- C18H16Cl2N4O2S2 [P-1]: DFT (r2SCAN) r2SCAN Eg w/o SOC 2.55 eV
- Na6O25Se2W6 [C2]: DFT (r2SCAN) r2SCAN Eg w/o SOC 2.61 eV
- CaCl6KSb [P312]: DFT (r2SCAN) r2SCAN Eg w/o SOC 3.82 eV
- C26H36N4O6 [P-1]: DFT (r2SCAN) r2SCAN Eg w/o SOC 3.75 eV
- BaSe6Ta2 [P-31m]: DFT (r2SCAN) r2SCAN Eg w/o SOC 1.28 eV
- C10H7F2MnO2 [P-1]: DFT (r2SCAN) r2SCAN Eg w/o SOC 3.29 eV
- Cu2HgS2SiTe2 [C2]: DFT (r2SCAN) r2SCAN Eg w/o SOC 0.39 eV
- ordered Cs1.5Rb0.5AuSb [Pm]: DFT (r2SCAN) r2SCAN Eg w/o SOC 1.20 eV
- ClO3Tc [P2_1/c]: DFT (r2SCAN) r2SCAN Eg w/o SOC 3.34 eV
- ordered Cd0.2Zn0.8Te [P3m1]: DFT (r2SCAN) r2SCAN Eg w/o SOC 1.45 eV
- B2Mg3O8Pt [C2/m]: DFT (r2SCAN) r2SCAN Eg w/o SOC 2.78 eV
- BiScF6 [R-3]: DFT (r2SCAN) r2SCAN Eg w/o SOC 5.79 eV
- C16H10F4I2N6O2 [P-1]: DFT (r2SCAN) r2SCAN Eg w/o SOC 2.66 eV
- C6H10N6O4 [P-1]: DFT (r2SCAN) r2SCAN Eg w/o SOC 4.70 eV
- Ba3In2Se6 [C2/c]: DFT (r2SCAN) r2SCAN Eg w/o SOC 2.40 eV
- BiGaPd2Ti2 [I-42d]: DFT (r2SCAN) r2SCAN Eg w/o SOC 0.52 eV
- CuP2Rb5 [R-3m]: DFT (r2SCAN) r2SCAN Eg w/o SOC 1.23 eV
- C16H14N4O [P2_1]: DFT (r2SCAN) r2SCAN Eg w/o SOC 4.12 eV
- O12P4Sn [Pbcn]: DFT (r2SCAN) r2SCAN Eg w/o SOC 4.53 eV
- Br4TlY [C2/m]: DFT (r2SCAN) r2SCAN Eg w/o SOC 2.98 eV
- MgTe [R-3m]: DFT (r2SCAN) r2SCAN Eg w/o SOC 2.53 eV; vs experiment: MgTe (phase not stated): band gap 3.49 eV
- ordered KHg0.5Zn0.5F3 [Fm-3m]: DFT (r2SCAN) r2SCAN Eg w/o SOC 2.26 eV
- O4Rb2Te [C2/m]: DFT (r2SCAN) r2SCAN Eg w/o SOC 3.39 eV
- C15H16N2S [P-1]: DFT (r2SCAN) r2SCAN Eg w/o SOC 3.30 eV
- K4Ge(P2S6)2 [C2/c]: DFT (r2SCAN) r2SCAN Eg w/o SOC 2.45 eV; vs experiment: K4Ge(P2S6)2 (monoclinic): band gap 3.0 eV (single crystal)
- Ag6Cl2SSe [P1]: DFT (r2SCAN) r2SCAN Eg w/o SOC 0.96 eV
- AgO8ScW2 [C2/c]: DFT (r2SCAN) r2SCAN Eg w/o SOC 2.23 eV
- CaLaMgNbO6 [Cm]: DFT (r2SCAN) r2SCAN Eg w/o SOC 4.14 eV
- BaH4N12P6 [Fmm2]: DFT (r2SCAN) r2SCAN Eg w/o SOC 4.86 eV
- C8H6N6O5 [P-1]: DFT (r2SCAN) r2SCAN Eg w/o SOC 2.84 eV
- AuF6Ta [R-3]: DFT (r2SCAN) r2SCAN Eg w/o SOC 2.19 eV
- triclinic Cr2O7Rb2 [P-1]: DFT (r2SCAN) r2SCAN Eg w/o SOC 3.05 eV